DFT results

Compound & Symmetry & Theory & Mean atomic volume [Å³ per atom] \\
\hline
Sr13Mg2 & P-1 & DFT-r2SCAN & 51.7 \\